Computed values

formula	symmetry	case	method	remark	ΔE_sub [eV]
Sn2GeSi9	#1	substitutional Al impurity at the Sn site (Al_Sn) (next to 2 Ge and 2 Si), substitution level 1/4	HSE	doubtful	0.12
HfTeSe4	-	substitutional Br impurity at the Se site (Br_Se) (next to 2 Hf and 1 Te) in a sheet, substitution level 1/24	PET-OMAD-S (machine-learned potential)	-	-0.60
rock salt AlN	-	substitutional Zn impurity at the Al site (Zn_Al), substitution level 1/16	BEEF-vdW	doubtful: it includes the strain energy of another functional's geometry	4.63
LaTaO4	#36	substitutional Bi impurity at the Ta site (Bi_Ta), substitution level 1/4	vdW-DF2	doubtful: it includes the strain energy of another functional's geometry	8.91
Mg2SiO4	Cmc21	Cr substituting for Mg (4-fold site), 1 in 12	HSE	-	2.03
Hf2TaNb3N6	#156	substitutional Ti impurity at the Hf site (Ti_Hf) (site 1 of 2), substitution level 1/8	r²SCAN+rVV10	-	-0.16
Mg3HgTe4	#215	substitutional Ga impurity at the Hg site (Ga_Hg), substitution level 1/4	SevenNet-0 (machine-learned potential)	-	-0.24
WAs2	#12	substitutional Se impurity at the W site (Se_W), substitution level 1/12	r²SCAN+SOC	doubtful: it includes the strain energy of another functional's geometry	2.38
TiGaF6	#148	substitutional Sn impurity at the Ti site (Sn_Ti), substitution level 1/4	r²SCAN	doubtful: the run may have ended in a false, metastable or unconverged electronic or spin state	4.12
SrIn5	#216	substitutional Ag impurity at the In site (Ag_In) (6-fold site), substitution level 1/20	r²SCAN	doubtful	0.01
In2Ga2N3As	#160	substitutional Zn impurity at the In site (Zn_In) (4-fold site), substitution level 1/8	GGA-PBEsol	doubtful	-0.12
FeAl2	#70	substitutional Rh impurity at the Fe site (Rh_Fe), substitution level 1/16	r²SCAN+rVV10	doubtful	-3.67
Sr2Bi2O2Se3	C2/m	As substituting for Se (10-fold site), 1 in 9	PBEsol+D3(BJ)	doubtful: it includes the strain energy of another functional's geometry	1.93
Cr2AlC MAX phase	-	substitutional Ir impurity at the Al site (Ir_Al), substitution level 1/8	optB88-vdW	doubtful: it includes the strain energy of another functional's geometry	0.16
ScZr3O	#221	substitutional Bi impurity at the Sc site (Bi_Sc), substitution level 1/8	r²SCAN-L	doubtful: it includes the strain energy of another functional's geometry	0.29
SrRhPdP2	#119	substitutional Li impurity at the Pd site (Li_Pd), substitution level 1/5	MACE-MPA-0 (machine-learned potential)	-	-0.35
PbCdSeTe	#1	substitutional Al impurity at the Pb site (Al_Pb) (next to 3 Se), substitution level 1/9	r²SCAN+rVV10	doubtful	0.12
Co2HfSi2	#139	substitutional Sb impurity at the Co site (Sb_Co), substitution level 1/10	MACE-MPA-0 (machine-learned potential)	-	3.73
Y6PtIn2	#189	substitutional Ge impurity at the In site (Ge_In), substitution level 1/6	PET-OMAD-S (machine-learned potential)	-	-0.78
TiGeO4	Pmc21	Cl substituting for O (next to 2 Ge and 1 Ti), 1 in 16	GGA-PBEsol	-	3.28
CaPd3Si2	#44	substitutional Y impurity at the Ca site (Y_Ca) (site 2 of 2), substitution level 1/6	GGA-PBEsol	-	-0.09
rhombohedral perovskite KNbO3	-	substitutional Ta impurity at the K site (Ta_K), substitution level 1/7	MS-PBEl	doubtful: it includes the strain energy of another functional's geometry	3.31
Hf5Si3	#193	substitutional Fe impurity at the Hf site (Fe_Hf) (15-fold site), substitution level 1/20	MACE-MPA-0 (machine-learned potential)	-	2.22
Ba5Ge2Bi	#69	substitutional Si impurity at the Ge site (Si_Ge), substitution level 1/8	r²SCAN+SOC	doubtful: it includes the strain energy of another functional's geometry	0.51
G-phase MnAl12	-	substitutional W impurity at the Mn site (W_Mn), substitution level 1/4	PET-OMat-S (machine-learned potential)	-	0.16
NiAs-type AlP	-	substitutional Sn impurity at the Al site (Sn_Al), substitution level 1/36	HSE	-	1.63
MgO2	Pa-3	Cd substituting for Mg, 1 in 16	DFT-LDA	doubtful: it includes the strain energy of another functional's geometry	3.91
HfZr2Cu	#123	substitutional vanadium impurity at the Hf site, substitution level 1/8	r²SCAN+D3(BJ)-ATM	-	0.93
Cu2Ti3O8	#12	substitutional Sb impurity at the Ti site (Sb_Ti) (site 1 of 2), substitution level 1/6	WC	not the ground state; doubtful: it includes the strain energy of another functional's geometry	5.74
Al5PAsSb3	#160	substitutional Si impurity at the Al site (Si_Al) (next to 3 P and 1 Sb), substitution level 1/20	GGA-PBEsol	-	1.58
Ba5Al6	#187	substitutional Rb impurity at the Ba site (Rb_Ba) (5-fold site), substitution level 1/15	HSE	-	1.12
Cu2GeTe3	#8	substitutional Be impurity at the Ge site (Be_Ge), substitution level 1/5	r²SCAN	-	-0.68